First-principles data

According to r2SCAN+rVV10 with HSE06 band edges, Pd at an interstitial site (Pd<sub>i</sub>) in Ge4 S3 Se1 in P-1, #2 (an ordered alloy) (remark: a lower state may be missing; less sure for a partly filled d or f shell; a charge may not be stable) has a transition level above valence band (+2/+1) of 0.25 eV, a transition level below conduction band (+2/+1) of 1.36 eV, a transition level above valence band (+1/0) of 0.30 eV and a transition level below conduction band (+1/0) of 1.32 eV.